DFT results

According to MACE-MPA-0 (machine-learned potential), cubic SnIr (space group Pm-3m) has a relative total energy (P63/mmc phase taken as zero) of 341.6 meV/atom. According to LDA, Ni2In (space group Fd-3m) (remark: doubtful: it includes the strain energy of another functional's geometry) has a relative total energy (P63/mmc phase taken as zero) of -7.58 meV/atom. According to PET-MAD-S 1.6 (machine-learned potential), wurtzite zinc telluride has a relative total energy (P63/mmc phase taken as zero) of -224.0 meV/atom. According to r²SCAN, trigonal strontium chloride (space group P-3m1) (remark: doubtful: it includes the strain energy of another functional's geometry) has a relative total energy (P63/mmc phase taken as zero) of -82.20 meV/atom.